DFT results

## (010) BaN3Cl surface [P21/m, monoclinic], 6.7 Å thick layer
BEEF-vdW results
remark: doubtful: it includes the strain energy of another functional's geometry
surface energy: 0.38 J/m^2

## Cs3Ag2Cl3IBr [I-4m2, tetragonal]
PET-OMat-S (machine-learned potential) results
heat of formation: -1.40 eV atom⁻¹

## Co2Pt2Ni3 [R-3m], Fe substituting for Ni (next to 6 Co and 6 Ni), 8.33% Fe
GGA-PBEsol results
D(E) averaged from about 0.4 eV below to about 0.4 eV above EF: 1.217 states/eV per atom
spin polarization near the Fermi level: -64.14 %
total spin moment per cell: 26.22 Bohr magnetons
max. atomic spin moment ms: 2.737 Bohr magnetons

## Hf-Fe-Co-Ni compound Hf2FeCo4Ni2 [C2, monoclinic]
r²SCAN results
Co–neighbour distance averaged over the 8 closest atoms: 2.499 Å
Ni–neighbour distance averaged over the 8 closest atoms: 2.554 Å

## Y2ScCu3 [P4/mmm], (110) surface, 9.5 Å film
r²SCAN results
average nearest-neighbor distance ⟨dNN⟩: 2.718 Å
distance between the top and bottom atomic planes of the slab: 7.485 Å
minimum nearest-neighbour distance: 2.589 Å

## W-Ru-Ni compound W2RuNi [I4/mmm, tetragonal]
r2SCAN+rVV10 results
D(E) averaged from about 0.2 eV below to about 0.2 eV above EF: 0.433 states/eV per atom
average vF: 6.805 10⁵ m/s

## Al2S2Se [I41md, tetragonal]
PET-MAD-S 1.6 (machine-learned potential) results
Voigt–Reuss–Hill shear modulus: 22.53 GPa
Young's modulus E in the Hill approximation: 54.63 GPa
elastic constant C11: 78.57 GPa
elastic constant C12: 12.46 GPa
elastic constant C13: 13.36 GPa
elastic constant C33: 53.46 GPa

## (001) V4SbSe8 surface [F-43m, cubic], 5.1 Å thick layer
optPBE-vdW results
D(E) averaged from about 0.2 eV below to about 0.2 eV above EF: 0.509 states/eV per atom
spin polarization near the Fermi level: 82.20 %
max. atomic spin moment ms: 1.802 Bohr magnetons

## Ge3C [Imm2, orthorhombic]
GGA-PBEsol results
D(E) averaged from about 0.4 eV below to about 0.4 eV above EF: 0.125 states/eV per atom
enthalpy of mixing ΔH_mix with respect to pure P63/mmc germanium and P63/mmc carbon: 404.1 meV per atom

## (11-20) CsAgTeCl6 surface [P312, trigonal], 10.4 Å thick layer
HISS results
computed smallest direct gap: 3.342 eV

## zirconium oxide ZrO2 [P42/nmc, tetragonal], Ag-for-Zr substitution (Ag(Zr)), doped with 12.5% silver
r²SCAN results
unit cell dimension c: 5.255 Å
avg. dopant–NN distance (4 neighbors): 2.081 Å
relative change in volume per atom: 1.455 %

## (11-20) InSbO3 surface [R3m, rhombohedral], 5.9 Å thick layer
GGA-PBEsol results
average nearest-neighbor distance ⟨dNN⟩: 2.001 Å
distance between the top and bottom atomic planes of the slab: 5.053 Å
minimum nearest-neighbour distance: 1.945 Å

## Sr-Ca-Mg compound SrCa4Mg, (110) slab, roughly 8 angstroms thick, using the ordered phase's crystallographic axes, outermost calcium atoms replaced by barium
r²SCAN results
electron work function: 2.50 eV

## TaNbMoMn [F-43m], neutral Mn vacancy, 32-atom cell, from the pure elements
WC results
remark: doubtful: it includes the strain energy of another functional's geometry
E_form: 3.14 eV

## RhZn, (110) film, about 10 Å thick, with Au for the outermost Rh
LDA results
electron work function: 5.22 eV

## Y-Pd-Sn compound YPdSn [P31m, trigonal], Ni-for-Pd substitution (Ni(Pd)) (next to 6 Sn and 3 Y), site fraction 1/9
rev-vdW-DF2 results
remark: doubtful: it includes the strain energy of another functional's geometry
substitutional energy: 0.57 eV